HSE06-D3//r2SCAN+rVV10 run on RuO4 on amorphous SiO2 with 2.1 trimethylsiloxy (OSiMe3) and 2.1 OH groups per nm², intact molecule, surface coverage 0.69 nm^-2 (remark: not checked against measurements; distant slab atoms move, so it may depend on the cell's size; one small patch, and a learned potential made the glass; the surface is metastable, as it has a lower form; at best metastable, as a reacted form is lower in r2SCAN+rVV10) finished: adsorption energy, defined as E(adsorbate/surface) − E(surface) − E(free adsorbate) = -0.59 eV